DFT results

According to LC-ωPBE, a Si dangling bond (backed by three Si, a centre of the Pb family) near the interface of SiO2 on Si(110) (0.9 Å into the Si from interface 1, total charge 0, reaction: Si• + NH3 → Si-NH2 + H) (remark: one path at one site in one model; the released atom ends up bonded, not free; an end point may not be fully relaxed; the path dips below its start; not checked against measurements) has a formation energy of the initial state from the neutral dangling bond and gas-phase NH3 of 0.41 eV.
At the rev-vdW-DF2 level, chain-C6(ad) → CCCCC(ad) + C(ad) on iridium (211) (chain-C6: a chain of bare carbon atoms) (remark: not checked against measurements) shows a ΔE_rxn (species adsorbed separately) of -0.33 eV.
According to optB88-vdW//r2SCAN+rVV10, bis(tert-butylimido)bis(dimethylamido)molybdenum adsorbed on a full inhibitor layer of pyridine (bound by pyridine → C5H4N* + ½ H2; 4.5 per nm²) on bare TiN(100) (1.78 nm² cell) (remark: not checked against measurements) has a non-dissociative adsorption energy (negative if bound) of -0.96 eV.
According to r2SCAN on r2SCAN+rVV10 geometries, an F atom (bonded to Si of the surface) of reacted CF2 (split into CF (on Co and Si) and F (on Si)) on bare CoSi2(111) slab whose topmost trilayer is Si–Co–Si (areal coverage of 0.91 per square nanometer) (remark: other products may be lower) has a ground-state partial charge on F from Bader analysis of -0.85 e, a F Bader charge (core-hole state, incl. hole charge) of -0.07 e and an adsorbate Bader electron gain in the core-hole state (overstates charge transfer) of 0.27.
At the r2SCAN ΔSCF level, a Ga atom (neighbours O at 1.83, 1.85, 1.97 and 2.23 Å; H at 1.56 Å; nearest metal Zn at 3.02 Å; 1.56 Å from the defect) at an O vacancy holding two H (charge 0; as two H on metals; the missing O was bonded to 2 Ga and 1 Zn; nearest metals Ga at 1.9 Å, Ga at 2.0 Å, Zn at 2.2 Å, Ga at 3.1 Å and Ga at 3.2 Å) in amorphous In-Ga-Zn-O (In:Ga:Zn = 1:3:2) (remark: not checked against measurements; a learned potential made the glass) shows a Ga 2p core-level shift (CLS) from the mean Ga binding energy in the pristine film of -0.38 eV.
According to HSE, missing O atom near the interface of amorphous SiO2 with amorphous InGaZnO4 (site in the amorphous InGaZnO4 film, 3.1 Å off interface 2, bonds to 1 gallium, 1 indium and 1 zinc) (remark: one site in one model) has a total spin moment in charge state 0 of 0.00 Bohr magnetons and a minimum Zn-In distance across the vacancy (q = 0) of 2.62 Å.
At the LC-ωPBE-D3(BJ)/SMD//B3LYP-D4 level, the aqueous cleavage of the B-O bond of B(OH)2-OSi(OH)3 (a cluster model of borosilicate glass) by H2O2 (keeping its O-O bond) (3 additional explicit H₂O, etchant at 1 mol L⁻¹, associative reaction path) (remark: this method missed its lab check; the change with temperature is unreliable) shows a log10(k_Eyring/s⁻¹) per bond at 80 °C with 1 mol/L etchant of 1.9.
According to r2SCAN + Boltzmann transport with a constant mean free path, BaIr2In9 (No. 191) (r2SCAN-relaxed structure) (remark: this method missed its lab check) has an apparent carrier density 1/(e·abs(⟨R_H⟩)) at 295 K of 0.546 ×10²² cm⁻³ and a Hall mobility per nm of mean free path at 295 K of 2.65 cm² V⁻¹ s⁻¹.